First-principles data

formula  system  functional  remark  result
the reaction Ru(acac)3* → Ru(acac)2* + acac* on Ru(0001) precovered with 7.5 H per nm²  1.59 nm² cell, acac: acetylacetonate  optB88-vdW//rev-vdW-DF2  the same calculation in rev-vdW-DF2 missed its lab check on clean surfaces' barriers; DFT didn't follow the whole path  E_a from the adsorbed reactant 0.27 eV
BH2F(ads) → BHF(ads) + H(ads) on the Mo(111) surface  -  r2SCAN+rVV10//rev-vdW-DF2  the same calculation in rev-vdW-DF2 missed its lab check  E_a from the adsorbed reactant 0.21 eV; energy of the activated complex relative to the reactant in the gas phase -2.03 eV
decomposition of CHOH* to COH* and H* on the Sc/Si-terminated (010) surface of ScSi indexed with c < a < b  -  rev-vdW-DF2  this method missed its lab check  E_a from the adsorbed reactant 0.97 eV
the reaction CF3* → CF2* + F* on Ir(111)  -  optB88-vdW//rev-vdW-DF2  the same calculation in rev-vdW-DF2 missed its lab check  E_a from the adsorbed reactant 0.31 eV